Computed values

We ran r2SCAN+rVV10 on a-Ge₃₆Sb₁₈Se₃₁Si₁₅ (remark: a learned potential made the glass) and found that its harmonic phonon specific heat at 100 K is 0.207 J g⁻¹ K⁻¹, its harmonic phonon specific heat at 150 K is 0.253 J g⁻¹ K⁻¹, its harmonic phonon specific heat at 200 K is 0.278 J g⁻¹ K⁻¹, its harmonic phonon specific heat at 250 K is 0.293 J g⁻¹ K⁻¹, its harmonic phonon specific heat at room temperature is 0.301 J g⁻¹ K⁻¹ and its harmonic phonon specific heat at 400 K is 0.311 J g⁻¹ K⁻¹.
When amorphous Hf90Al10 oxide is calculated with r2SCAN+rVV10 (remark: a learned potential made the glass), the harmonic phonon specific heat at 500 K is 0.336 J g⁻¹ K⁻¹ and the harmonic phonon specific heat at 600 K is 0.347 J g⁻¹ K⁻¹.
We ran r2SCAN+rVV10 on a-Sn₀.₆₂Zn₀.₃₈O₁.₆₂ (remark: a learned potential made the glass) and found that its harmonic phonon specific heat at 100 K is 0.177 J g⁻¹ K⁻¹, its harmonic phonon specific heat at 150 K is 0.259 J g⁻¹ K⁻¹, its harmonic phonon specific heat at 200 K is 0.323 J g⁻¹ K⁻¹, its harmonic phonon specific heat at 250 K is 0.370 J g⁻¹ K⁻¹, its harmonic phonon specific heat at room temperature is 0.404 J g⁻¹ K⁻¹ and its harmonic phonon specific heat at 400 K is 0.448 J g⁻¹ K⁻¹.
When Hf₀.₅₁Al₀.₂₉Ta₀.₂Ox glass is calculated with r2SCAN+rVV10 (remark: a learned potential made the glass), the harmonic phonon specific heat at 500 K is 0.387 J g⁻¹ K⁻¹ and the harmonic phonon specific heat at 600 K is 0.402 J g⁻¹ K⁻¹.
We ran r2SCAN+rVV10 on a-SiYOxNy (Si:Y = 78:22, O:N = 27:73) (remark: a learned potential made the glass) and found that its harmonic phonon specific heat at 500 K is 0.771 J g⁻¹ K⁻¹ and its harmonic phonon specific heat at 600 K is 0.820 J g⁻¹ K⁻¹.
When B₀.₆₃Ca₀.₃₇Ox glass is calculated with r2SCAN+rVV10 (remark: a learned potential made the glass), the harmonic phonon specific heat at 500 K is 1.05 J g⁻¹ K⁻¹ and the harmonic phonon specific heat at 600 K is 1.11 J g⁻¹ K⁻¹.
When a-Ge₀.₃In₀.₂₉Sn₀.₂₉Zn₀.₁₂O₁.₇₃₅ is calculated with r2SCAN+rVV10 (remark: a learned potential made the glass), the harmonic phonon specific heat at 100 K is 0.179 J g⁻¹ K⁻¹, the harmonic phonon specific heat at 150 K is 0.261 J g⁻¹ K⁻¹, the harmonic phonon specific heat at 200 K is 0.325 J g⁻¹ K⁻¹, the harmonic phonon specific heat at 250 K is 0.373 J g⁻¹ K⁻¹, the harmonic phonon specific heat at room temperature is 0.409 J g⁻¹ K⁻¹ and the harmonic phonon specific heat at 400 K is 0.456 J g⁻¹ K⁻¹.
When Al₁₆Cu₂₃Mo₆₁ amorphous alloy is calculated with r2SCAN meta-GGA (remark: a learned potential made the glass; some cells are partly ordered), the harmonic phonon specific heat at 500 K is 0.313 J g⁻¹ K⁻¹ and the harmonic phonon specific heat at 600 K is 0.316 J g⁻¹ K⁻¹.
When a-SiBAlOxNy (Si:B:Al = 60:32:8, O:N = 50:50) is calculated with r2SCAN+rVV10 (remark: a learned potential made the glass), the harmonic phonon specific heat at 100 K is 0.218 J g⁻¹ K⁻¹, the harmonic phonon specific heat at 150 K is 0.376 J g⁻¹ K⁻¹, the harmonic phonon specific heat at 200 K is 0.520 J g⁻¹ K⁻¹, the harmonic phonon specific heat at 250 K is 0.646 J g⁻¹ K⁻¹, the harmonic phonon specific heat at room temperature is 0.754 J g⁻¹ K⁻¹ and the harmonic phonon specific heat at 400 K is 0.921 J g⁻¹ K⁻¹.
When amorphous Hf70Al22Zr8 oxide is calculated with r2SCAN+rVV10 (remark: a learned potential made the glass), the harmonic phonon specific heat at 500 K is 0.378 J g⁻¹ K⁻¹ and the harmonic phonon specific heat at 600 K is 0.392 J g⁻¹ K⁻¹.
When amorphous Ge49Sb7Se22Te22 is calculated with r2SCAN+rVV10 (remark: a learned potential made the glass), the harmonic phonon specific heat at 500 K is 0.274 J g⁻¹ K⁻¹ and the harmonic phonon specific heat at 600 K is 0.276 J g⁻¹ K⁻¹.
When a-Al₀.₇₅La₀.₁₈Hf₀.₀₇O₁.₅₃₅ is calculated with r2SCAN+rVV10 (remark: a learned potential made the glass), the harmonic phonon specific heat at 500 K is 0.657 J g⁻¹ K⁻¹ and the harmonic phonon specific heat at 600 K is 0.687 J g⁻¹ K⁻¹.
When a-Si₄₄Te₅₆ is calculated with r2SCAN+rVV10 (remark: a learned potential made the glass), the harmonic phonon specific heat at 500 K is 0.286 J g⁻¹ K⁻¹ and the harmonic phonon specific heat at 600 K is 0.290 J g⁻¹ K⁻¹.
We ran r2SCAN+rVV10 on a-Al₀.₇₉Ti₀.₁₄La₀.₀₇O₁.₅₇ (remark: a learned potential made the glass) and found that its harmonic phonon specific heat at 500 K is 0.863 J g⁻¹ K⁻¹ and its harmonic phonon specific heat at 600 K is 0.906 J g⁻¹ K⁻¹.
When a-Si–C–N–H (30 at.% Si, 34 at.% C, 19 at.% N and 17 at.% H, density 2.119 g/cm³) is calculated with r2SCAN+rVV10 (remark: a learned potential made the glass), the harmonic phonon specific heat at 500 K is 1.15 J g⁻¹ K⁻¹ and the harmonic phonon specific heat at 600 K is 1.24 J g⁻¹ K⁻¹.
We ran r2SCAN meta-GGA on B₂₈Mo₇₂ amorphous alloy (remark: a learned potential made the glass) and found that its harmonic phonon specific heat at 100 K is 0.156 J g⁻¹ K⁻¹, its harmonic phonon specific heat at 150 K is 0.214 J g⁻¹ K⁻¹, its harmonic phonon specific heat at 200 K is 0.250 J g⁻¹ K⁻¹, its harmonic phonon specific heat at 250 K is 0.275 J g⁻¹ K⁻¹, its harmonic phonon specific heat at room temperature is 0.291 J g⁻¹ K⁻¹ and its harmonic phonon specific heat at 400 K is 0.312 J g⁻¹ K⁻¹.
When amorphous Ni66W34 is calculated with r2SCAN meta-GGA (remark: a learned potential made the glass; some cells are partly ordered), the harmonic phonon specific heat at 500 K is 0.240 J g⁻¹ K⁻¹ and the harmonic phonon specific heat at 600 K is 0.242 J g⁻¹ K⁻¹.
We ran r2SCAN meta-GGA on B₃₈Nb₁₂W₅₀ amorphous alloy (remark: a learned potential made the glass) and found that its harmonic phonon specific heat at 500 K is 0.213 J g⁻¹ K⁻¹ and its harmonic phonon specific heat at 600 K is 0.219 J g⁻¹ K⁻¹.
When a-AlHfOxNy (Al:Hf = 73:27, O:N = 83:17) is calculated with r2SCAN+rVV10 (remark: a learned potential made the glass), the harmonic phonon specific heat at 100 K is 0.151 J g⁻¹ K⁻¹, the harmonic phonon specific heat at 150 K is 0.249 J g⁻¹ K⁻¹, the harmonic phonon specific heat at 200 K is 0.336 J g⁻¹ K⁻¹, the harmonic phonon specific heat at 250 K is 0.407 J g⁻¹ K⁻¹, the harmonic phonon specific heat at room temperature is 0.462 J g⁻¹ K⁻¹ and the harmonic phonon specific heat at 400 K is 0.536 J g⁻¹ K⁻¹.
We ran r2SCAN+rVV10 on amorphous Al59Ti29Hf12 oxide (remark: a learned potential made the glass) and found that its harmonic phonon specific heat at 100 K is 0.190 J g⁻¹ K⁻¹, its harmonic phonon specific heat at 150 K is 0.318 J g⁻¹ K⁻¹, its harmonic phonon specific heat at 200 K is 0.429 J g⁻¹ K⁻¹, its harmonic phonon specific heat at 250 K is 0.518 J g⁻¹ K⁻¹, its harmonic phonon specific heat at room temperature is 0.586 J g⁻¹ K⁻¹ and its harmonic phonon specific heat at 400 K is 0.678 J g⁻¹ K⁻¹.
We ran r2SCAN+rVV10 on a-Si₀.₅₃Na₀.₂₆Zr₀.₁₂Ti₀.₀₉O₁.₆₁ (remark: a learned potential made the glass) and found that its harmonic phonon specific heat at 500 K is 0.875 J g⁻¹ K⁻¹ and its harmonic phonon specific heat at 600 K is 0.920 J g⁻¹ K⁻¹.
When amorphous Ti48Lu40Zr12 oxide is calculated with r2SCAN+rVV10 (remark: a learned potential made the glass), the harmonic phonon specific heat at 100 K is 0.160 J g⁻¹ K⁻¹, the harmonic phonon specific heat at 150 K is 0.245 J g⁻¹ K⁻¹, the harmonic phonon specific heat at 200 K is 0.312 J g⁻¹ K⁻¹, the harmonic phonon specific heat at 250 K is 0.362 J g⁻¹ K⁻¹, the harmonic phonon specific heat at room temperature is 0.398 J g⁻¹ K⁻¹ and the harmonic phonon specific heat at 400 K is 0.444 J g⁻¹ K⁻¹.
We ran r2SCAN+rVV10 on a-Al₀.₅₉Ge₀.₄₁O₁.₇₀₅ (remark: a learned potential made the glass) and found that its harmonic phonon specific heat at 500 K is 0.779 J g⁻¹ K⁻¹ and its harmonic phonon specific heat at 600 K is 0.818 J g⁻¹ K⁻¹.
We ran r2SCAN+rVV10 on amorphous As21Sb16Se50Te13 (remark: a learned potential made the glass) and found that its harmonic phonon specific heat at 100 K is 0.205 J g⁻¹ K⁻¹, its harmonic phonon specific heat at 150 K is 0.236 J g⁻¹ K⁻¹, its harmonic phonon specific heat at 200 K is 0.251 J g⁻¹ K⁻¹, its harmonic phonon specific heat at 250 K is 0.258 J g⁻¹ K⁻¹, its harmonic phonon specific heat at room temperature is 0.263 J g⁻¹ K⁻¹ and its harmonic phonon specific heat at 400 K is 0.267 J g⁻¹ K⁻¹.